{"formula": "amorphous InGaZnO4 (cooled at 3 K/ps)", "case": "Zn atom (bonded to 5 O at 1.95 to 2.38 Å), defect-free, quenched sample 2", "xc": "HSE06 on r²SCAN geometries", "remark": "such values missed their lab check; a learned potential made the glass", "⁶⁷Zn NMR quadrupolar coupling parameter C_Q [MHz]": -27.3}
{"formula": "a-InGaZnO (In:Ga:Zn = 3:1:2)", "case": "Zn atom (bonded to 4 O; 3.69 Å from the defect) at an O vacancy holding one H (charge +1; as H on metal; the missing O was bonded to 4 In; nearest metals In at 2.1 Å, In at 2.3 Å, In at 2.3 Å, In at 2.5 Å and Ga at 3.5 Å)", "xc": "HSE06 on r²SCAN geometries", "remark": "such values missed their lab check; a learned potential made the glass; the sign means little, as η is near 1", "⁶⁷Zn NMR quadrupolar coupling parameter C_Q [MHz]": 17.4}
{"formula": "amorphous In-Ga-Zn oxide (In:Ga:Zn = 1:1:4)", "case": "Zn atom (neighbours O at 1.90, 1.92, 1.99 and 2.13 Å; nearest metal Zn at 2.83 Å; 2.36 Å from the defect) at interstitial H (charge +1; as a hydroxyl; nearest metals Zn at 2.3 Å, Zn at 2.4 Å, Zn at 2.4 Å, Zn at 2.6 Å and Zn at 2.7 Å)", "xc": "r²SCAN", "remark": "such values missed their lab check; a learned potential made the glass; includes a lasting rearrangement of the glass; the sign means little, as η is near 1", "⁶⁷Zn NMR quadrupolar coupling parameter C_Q [MHz]": 27.0, "asymmetry η_Q of the quadrupole coupling tensor": 0.92}
{"formula": "indium zinc oxide (amorphous, 1 In per 1 Zn)", "case": "Zn atom (bonded to 5 O; to 4 O without the defect; 3.75 Å from the defect) at interstitial H (charge -1; as H on metal; nearest metals In at 1.8 Å, Zn at 1.9 Å, In at 2.5 Å, In at 2.8 Å and Zn at 2.8 Å)", "xc": "LAK on r²SCAN geometries", "remark": "such values missed their lab check; a learned potential made the glass; usually not the lowest form at this charge", "⁶⁷Zn NMR quadrupolar coupling parameter C_Q [MHz]": -14.2}
{"formula": "amorphous In-Ga-Zn oxide (In:Ga:Zn = 3:1:1)", "case": "Zn atom (bonded to 4 O; to 5 O without the defect; 2.66 Å from the defect) at an O vacancy (charge +2; the missing O was bonded to 2 In and 2 Zn; nearest metals Zn at 2.2 Å, Zn at 2.7 Å, In at 2.9 Å, Ga at 3.1 Å and Ga at 3.1 Å)", "xc": "HSE06 on r²SCAN geometries", "remark": "such values missed their lab check; a learned potential made the glass", "⁶⁷Zn NMR quadrupolar coupling parameter C_Q [MHz]": 11.3}
{"formula": "a-InGaZnO (In:Ga:Zn = 1:1:2)", "case": "Zn atom (bonded to 4 O; 3.58 Å from the defect) at an O vacancy (charge +2; the missing O was bonded to 1 In, 1 Ga and 2 Zn; nearest metals Zn at 1.7 Å, In at 2.3 Å, Ga at 2.5 Å, Zn at 3.1 Å and Zn at 3.3 Å)", "xc": "HSE06 on r²SCAN geometries", "remark": "such values missed their lab check; a learned potential made the glass; includes a lasting rearrangement of the glass", "⁶⁷Zn NMR quadrupolar coupling parameter C_Q [MHz]": 24.6}
{"formula": "a-InGaZnO (In:Ga:Zn = 1:3:2)", "case": "Zn atom (bonded to 4 O; to 5 O without the defect; 2.74 Å from the defect) at an O vacancy (charge 0; the missing O was bonded to 1 In, 1 Ga and 2 Zn; nearest metals Ga at 1.4 Å, Zn at 1.4 Å, In at 2.5 Å, Zn at 2.7 Å and Zn at 3.4 Å)", "xc": "LAK on r²SCAN geometries", "remark": "such values missed their lab check; a learned potential made the glass", "⁶⁷Zn NMR quadrupolar coupling parameter C_Q [MHz]": 28.1}
{"formula": "amorphous In-Zn oxide (In:Zn = 1:3)", "case": "Zn atom (bonded to 4 O at 1.97 to 2.09 Å), defect-free, quenched sample 4", "xc": "HSE06 on r²SCAN geometries", "remark": "such values missed their lab check; a learned potential made the glass", "⁶⁷Zn NMR quadrupolar coupling parameter C_Q [MHz]": 21.3}
{"formula": "gallium zinc oxide (amorphous, 1 Ga per 1 Zn)", "case": "Zn atom (bonded to 4 O; 3.50 Å from the defect) at interstitial H (charge -1; as a hydroxyl; nearest metals Zn at 2.5 Å, Ga at 2.6 Å, Zn at 2.6 Å, Zn at 2.6 Å and Zn at 2.6 Å)", "xc": "HSE06 on r²SCAN geometries", "remark": "such values missed their lab check; a learned potential made the glass; it may ionize in a larger cell; metals trap two of the electrons, and in HSE06 such forms are almost never as stable as charge +1; includes a lasting rearrangement of the glass", "⁶⁷Zn NMR quadrupolar coupling parameter C_Q [MHz]": -25.9}
{"formula": "a-InGaZnO (In:Ga:Zn = 1:3:6)", "case": "Zn atom (bonded to 3 O and 1 H; to 3 O without the defect; 1.75 Å from the defect) at interstitial H (charge -1; as H on metal; nearest metals Zn at 1.7 Å, Zn at 1.7 Å, Zn at 2.9 Å, Ga at 3.0 Å and Zn at 3.3 Å)", "xc": "r²SCAN", "remark": "such values missed their lab check; a learned potential made the glass; usually not the lowest form at this charge; includes a lasting rearrangement of the glass", "⁶⁷Zn NMR quadrupolar coupling parameter C_Q [MHz]": 40.3, "asymmetry η_Q of the quadrupole coupling tensor": 0.20}
{"formula": "amorphous In-Ga-Zn oxide (In:Ga:Zn = 2:1:1)", "case": "Zn atom (bonded to 4 O at 1.89 to 2.05 Å), defect-free, quenched sample 7", "xc": "LAK on r²SCAN geometries", "remark": "such values missed their lab check; a learned potential made the glass", "⁶⁷Zn NMR quadrupolar coupling parameter C_Q [MHz]": 25.0}